{"compound": "Au3Ag7In2", "space_group": "P3m1", "system": "Pb on the Ag site (Pb_Ag) (site 1 of 7), 1 in 28", "method": "N12", "remark": "doubtful: it includes the strain energy of another functional's geometry", "substitution energy E_sub [eV]": 0.62}
{"compound": "Mg3Se2Te", "space_group": "Cc", "system": "Sb substituting for Te, 1 in 8", "method": "optB88-vdW", "remark": "doubtful: it includes the strain energy of another functional's geometry", "substitution energy E_sub [eV]": 2.39}
{"compound": "L12 NbIr3", "system": "Pb on the Ir site (Pb_Ir), 1 in 24", "method": "HSE06", "substitution energy E_sub [eV]": 3.21}
{"compound": "Pt5Al", "space_group": "C2/m", "system": "Cu on the Pt site (Cu_Pt) (site 2 of 3), 1 in 30", "method": "PBEsol", "substitution energy E_sub [eV]": 0.05}
{"compound": "Mg8YZn4", "space_group": "I4/mmm", "system": "Cu substituting for Mg (14-fold site), 1 in 32", "method": "PET-OMAD-S (machine-learned potential)", "substitution energy E_sub [eV]": 0.33}
{"compound": "Sc4Ir7Ge6", "space_group": "Im-3m", "system": "Ga substituting for Ge, 1 in 12", "method": "vdW-DF-cx", "remark": "doubtful: it includes the strain energy of another functional's geometry", "substitution energy E_sub [eV]": 0.22}
{"compound": "MgFe2O4", "space_group": "P2/m", "system": "Cd substituting for Fe, 1 in 8", "method": "PBEsol", "substitution energy E_sub [eV]": 1.88}
{"compound": "Cu2Cr3SbS8", "space_group": "R-3m", "system": "Zn substituting for Cu, 1 in 4", "method": "r2SCAN", "substitution energy E_sub [eV]": -1.02}
{"compound": "CoCuF6", "space_group": "R-3", "system": "Rh substituting for Co, 1 in 4", "method": "PBEsol", "remark": "doubtful", "substitution energy E_sub [eV]": 0.33}
{"compound": "3R β-CuCNS", "system": "Ni on the Cu site (Ni_Cu), 1 in 8", "method": "PBEsol", "substitution energy E_sub [eV]": 0.44}
{"compound": "CaNiGa6", "space_group": "P4/mmm", "system": "Al substituting for Ga (9-fold site), 1 in 24", "method": "r2SCAN", "substitution energy E_sub [eV]": -0.17}
{"compound": "Ca2Pt4ZnSn3", "space_group": "C222", "system": "In on the Sn site (In_Sn) (4-fold site), 1 in 9", "method": "r2SCAN", "remark": "doubtful: it relaxed to a cell whose proportions differ from the given one's by over 8%", "substitution energy E_sub [eV]": 0.14}
{"compound": "geikielite (MgTiO3)", "space_group": "R-3", "system": "Si substituting for Mg, 1 in 8", "method": "SevenNet-0+D3(BJ) (machine-learned potential)", "substitution energy E_sub [eV]": 2.47}
{"compound": "LuSbI6", "space_group": "C2", "system": "Br substituting for I (site 3 of 3), 1 in 24", "method": "OFR2", "remark": "doubtful: it includes the strain energy of another functional's geometry", "substitution energy E_sub [eV]": -0.46}
{"compound": "zirconium molybdate", "space_group": "C2/m", "system": "Se on the O site (Se_O) (site 3 of 3), 1 in 48", "method": "r2SCAN+rVV10", "remark": "doubtful: the cells may differ in a second way, such as a distortion that only some of them made, so their differences needn't come from the stated change", "substitution energy E_sub [eV]": 3.75}
{"compound": "Ag3PSe4", "space_group": "Pmn21", "system": "Pd on the P site (Pd_P), 1 in 4", "method": "r2SCAN+rVV10", "remark": "doubtful: it includes the strain energy of another functional's geometry", "substitution energy E_sub [eV]": 1.34}
{"compound": "Ag2Sn3Se8", "space_group": "C2/m", "system": "Al substituting for Sn (site 2 of 2), 1 in 6", "method": "r2SCAN", "substitution energy E_sub [eV]": -0.76}
{"compound": "boron monoselenide", "system": "Ga on the B site (Ga_B) in a sheet, 1 in 32", "method": "r2SCAN", "substitution energy E_sub [eV]": 0.22}
{"compound": "Mo6IrCu", "space_group": "Pm-3", "system": "Pt on the Cu site (Pt_Cu), 1 in 4", "method": "r2SCAN+SOC", "substitution energy E_sub [eV]": -1.00}
{"compound": "c-Zr3N4", "space_group": "I-43d", "system": "Y substituting for Zr, 1 in 12", "method": "WC", "remark": "doubtful: it includes the strain energy of another functional's geometry", "substitution energy E_sub [eV]": 1.29}
{"compound": "hexagonal WC", "space_group": "P-6m2", "system": "In substituting for W, 1 in 18", "method": "PET-OMAD-S (machine-learned potential)", "substitution energy E_sub [eV]": 5.00}
{"compound": "Zr6GaBi", "space_group": "Pm-3", "system": "Hg on the Ga site (Hg_Ga), 1 in 4", "method": "PBEsol", "substitution energy E_sub [eV]": 0.17}
{"compound": "AuCuSn2", "space_group": "P-1", "system": "Pd on the Au site (Pd_Au) (site 1 of 2), 1 in 6", "method": "PET-OMAD-S (machine-learned potential)", "substitution energy E_sub [eV]": -0.69}
{"compound": "Y2PtSi3", "space_group": "P6/mmm", "system": "Co on the Pt site (Co_Pt), 1 in 4", "method": "LDA", "substitution energy E_sub [eV]": 1.14}
{"compound": "BaIrP", "space_group": "P213", "system": "S on the P site (S_P), 1 in 8", "method": "HSE06", "substitution energy E_sub [eV]": 0.04}
{"compound": "TaPd12Sn3", "space_group": "P4/mmm", "system": "Al on the Sn site (Al_Sn) (site 2 of 2), 1 in 6", "method": "PET-OMAD-S (machine-learned potential)", "substitution energy E_sub [eV]": -0.63}
{"compound": "BaCaCu2Si2", "space_group": "P-3m1", "system": "Sb on the Si site (Sb_Si), 1 in 8", "method": "r2SCAN", "remark": "doubtful", "substitution energy E_sub [eV]": -1.13}
{"compound": "InAu2Bi", "space_group": "Pmmn", "system": "Pb on the In site (Pb_In), 1 in 8", "method": "r2SCAN+SOC", "remark": "doubtful: it includes the strain energy of another functional's geometry", "substitution energy E_sub [eV]": 0.60}
{"compound": "TaV2C2", "space_group": "R-3m", "system": "Mn on the vanadium site (Mn_V), 1 in 14", "method": "MACE-MPA-0 (machine-learned potential)", "substitution energy E_sub [eV]": 0.90}
{"compound": "NiAl3", "space_group": "Pnma", "system": "As substituting for Al (3-fold site), 1 in 24", "method": "PBEsol", "substitution energy E_sub [eV]": 0.66}
{"compound": "Ca2In3", "space_group": "Fdd2", "system": "Zn on the In site (Zn_In) (site 1 of 2), 1 in 18", "method": "PET-MAD-S 1.6 (machine-learned potential)", "substitution energy E_sub [eV]": 0.46}
{"compound": "In3GaSb4", "space_group": "C2", "system": "Te on the Sb site (Te_Sb) (site 1 of 2), 1 in 12", "method": "PET-OMat-S (machine-learned potential)", "substitution energy E_sub [eV]": -0.28}